Simulation summary

An O atom (bonded to 2 In and 2 Zn; 3.44 Å from the defect) at interstitial H (charge -1; as a hydroxyl; nearest metals Zn at 2.4 Å, Zn at 2.6 Å, In at 2.8 Å, In at 2.8 Å and In at 2.9 Å) in amorphous InGaZnO4 was studied in DFT-r2SCAN (remark: not checked against measurements; a learned potential made the glass; it may ionize in a larger cell; metals trap two of the electrons, and in HSE06 such forms are almost never as stable as charge +1; without the cell's charged background, about 0.2 eV higher per unit of positive charge; with the core hole its sign may differ), where its initial-state O 1s binding-energy shift (relative to its element's mean in the defect-free film) equals -0.30 eV and its initial-state O 1s binding-energy shift (relative to the same atom without the defect) equals 0.08 eV.